First-principles data

According to DFT (PBEsol), Bi2O2Se (space group I4/mmm) (at 10 GPa) (remark: without LO-TO splitting) has a top optical phonon of 480 cm-1.

According to hybrid DFT (HSE06), Ti6O (space group P-31m) (+2% biaxial strain in the (11-20) plane, other dimensions held) (remark: without LO-TO splitting) has a top optical phonon of 480 cm-1.

At the r2SCAN-L level, zinc palladium arsenide (ZnPd5As) (space group P4/mmm) shows an energy of formation of -0.38 eV/atom.

According to hybrid DFT (HSE06), Ca4PBiBrCl (space group P2/m) has a highest zone-centre vibration of the computed cell of 263.4 cm⁻¹.

According to B3LYP, ordered ZrSi0.5Ge0.5O4 (space group I-4m2) has a calculated band gap of 6.75 eV.

According to hybrid DFT (HSE06), the Al-Ni-Zn compound Al4NiZn3 (space group P4/mmm) has a density of states within about 0.2 eV of the Fermi level of 0.305 states/eV per atom.

At the r2SCAN+SOC level, lanthanum scandium silicide (LaSc2Si3) (space group P4/mmm) (cell parameters taken from LaSc2Al3) shows a calculated band gap of 0.00 eV.

At the PET-OMat-S (machine-learned potential) level, copper hafnium arsenide (Cu2HfAs2) (space group P-3m1) shows a shear modulus (Hill average) of 39.77 GPa, a Young's modulus (Hill average) of 106.8 GPa, an elastic constant C11 of 186.9 GPa, an elastic constant C12 of 78.66 GPa, an elastic constant C13 of 82.76 GPa and an elastic constant C33 of 162.7 GPa.